First-principles data

| formula | space group | functional | ΔEf [eV/atom] |
|---|---|---|---|
| tetragonal Ag2CdI4 | I-42m | DFT (PBEsol) | -0.53 |
| LaTaN2O | Fmmm | MACE-MPA-0 (machine-learned potential) | -2.04 |